DFT results

BaSnO2 (P4mm) | TASK | hole effective mass (harmonic mean over directions) 1.042 m_0
MgZnSi2N4 (Pc) | AM05 | hole effective mass (harmonic mean over directions) 1.143 m_0
Pb2SeTe (Pm) | r²SCAN (remark: doubtful) | hole effective mass (harmonic mean over directions) 0.142 m_0
Sn3Ge3N8 (Pm) | GGA-PBE (remark: doubtful) | hole effective mass (harmonic mean over directions) 2.671 m_0
Ga6AlP2As5 (Cm) | GGA-PBE | hole effective mass (harmonic mean over directions) 0.113 m_0
calcium metaniobate (CaNb2O6) (P42/mnm), (001) in-plane biaxial strain of -3.6%, no out-of-plane cell relaxation | PW91 | hole effective mass (harmonic mean over directions) 2.190 m_0
Mg4ZrTiO8 (C2/m) | WC (remark: doubtful) | hole effective mass (harmonic mean over directions) 1.786 m_0
Sc8YInN10 (P-1) | GGA-PBE | hole effective mass (harmonic mean over directions) 0.412 m_0
LaAlSc2O6 (P3m1) | GGA-PBEsol | hole effective mass (harmonic mean over directions) 1.348 m_0
TiSiO4 (P-421m) | r²SCAN | hole effective mass (harmonic mean over directions) 1.888 m_0
ScGaAl2N4 (Cm) | GGA-PBE | hole effective mass (harmonic mean over directions) 2.223 m_0 | isotropic shear modulus μ (Hill approximation) 80.08 GPa | E_Hill 207.3 GPa | ν_VRH 0.295 | longitudinal wave speed cL in a polycrystal 8.378 km/s
CsKAgBiBr6 (F-43m), +2.25% biaxial strain in the (110) plane | GLLB-SC | hole effective mass (harmonic mean over directions) 0.392 m_0